First-principles data

Compound, Space group, Functional, Result
K2AcIO6, Fm-3m, r2SCAN, I 5p orbital occupancy per atom 1.4; I 5p-band center vs. VBM (occupied states) -5.56 eV; O 2p orbital occupancy per atom 4.9; O 2p-band center vs. VBM (occupied states) -1.84 eV
Mo4TaW3, Pmmm, r2SCAN, L* (CIELAB colour) 79; a* coordinate in CIELAB color space 3; colour coordinate b* -1; CIELAB chroma C* 3
STi, P6_3/mmc, r2SCAN, σ_abs/V for a small spherical nanoparticle in water at λ = 400–700 nm 20 μm²/μm³; σ_abs/V for a small spherical nanoparticle in water at λ = 700–1350 nm 5.4 μm²/μm³
K2O12VW3, C2/m, r²SCAN+U shifted to the HSE06 gap, long-wavelength index of refraction 2.16; ε∞ 4.66; refractive index n (λ = 589 nm) 2.26; long-wavelength Δn 0.146; birefringence (λ = 589 nm) 0.180; energy at which direct absorption first reaches 1 per micrometre 2.49 eV
Br4Cl3STi3, P3, r²SCAN+U+rVV10, enthalpy of formation -1.6 eV/atom
BaAg4Sn, F-43m, r2SCAN, enthalpy of formation -0.2 eV/atom
C32H26N2O12, P-1, HSE06, calculated band gap 1.6 eV
CsLaS2, R-3m, r²SCAN+rVV10, elastic stiffness C11 76.1 GPa; elastic stiffness C12 24.4 GPa; elastic stiffness C13 25.8 GPa; elastic stiffness C33 70.8 GPa; elastic stiffness C44 22.7 GPa; elastic stiffness C14 8.9 GPa